We ran HSE06 on Pb5Hg2S6Se (space group Imm2, No. 44) and found that its formation energy is -0.32 eV per atom.

We ran r2SCAN on GeSiC (space group Cm, No. 8) and found that its formation energy is 0.37 eV per atom.

When Ca2AgZn3 (space group R-3m, No. 166) is calculated with r2SCAN+SOC, the formation energy is -0.28 eV per atom.

When Ba2Zn2SiIn (space group P-6m2, No. 187) is calculated with mBEEF, the formation energy is -0.38 eV per atom.

We ran PET-MAD-S 1.6 (machine-learned potential) on NbRuPtPd (space group Pmmm, No. 47) and found that its formation energy is -0.43 eV per atom.

We ran MACE-MPA-0 (machine-learned potential) on Mo2PtAu (space group Cmmm, No. 65) and found that its formation energy is 0.04 eV per atom.

When NbW4RuC6 (space group P-6m2, No. 187) is calculated with r2SCAN, the formation energy is -0.08 eV per atom.

We ran SOGGA11 on Sr2CaIn3Bi6 (space group C2/m, No. 12) and found that its formation energy is -0.47 eV per atom.

When LaYO2BrI (space group Imm2, No. 44) is calculated with HSE06+D3(BJ), the formation energy is -3.23 eV per atom.

We ran r2SCAN-L on PtPdAl2 (space group Fm-3m, No. 225) and found that its formation energy is -0.88 eV per atom.

When Na2TiF6 (space group P-31m, No. 162) is calculated with SCAN, the formation energy is -3.44 eV per atom.

We ran LDA on CaSc2Se4 (space group I422, No. 97) and found that its formation energy is -1.53 eV per atom.

When CsFeF6 (space group R-3m, No. 166) is calculated with HSE06 (remark: doubtful: two programs disagree under PBEsol), the formation energy is -2.19 eV per atom.

When Sc3Zn2Al (space group P-3m1, No. 164) is calculated with HSE06, the formation energy is -0.44 eV per atom.

We ran TM on Y2Al2Se (space group R-3m, No. 166) and found that its formation energy is -1.02 eV per atom.

When Cs3Li2I5 (space group Imm2, No. 44) is calculated with PET-OMAD-S (machine-learned potential), the formation energy is -1.54 eV per atom.